1. low-density amorphous InGaZnO4 (5.24 g/cm³), In atom (with a share of the trapped electrons; neighbours O at 2.11, 2.12 and 2.18 Å; nearest metal In at 2.67 Å; 2.66 Å from the defect) at interstitial H (charge -1; as a hydroxyl; nearest metals Ga at 2.6 Å, In at 2.7 Å, In at 2.7 Å, In at 2.9 Å and Zn at 3.0 Å): LAK on r²SCAN geometries (remark: such values missed their lab check, which had only other elements; a learned potential made the glass; metals trap two of the electrons, and in HSE06 such forms are almost never as stable as charge +1; includes a lasting rearrangement of the glass) QCC C_Q for In-115 -384 MHz, asymmetry parameter η of the electric field gradient tensor 0.60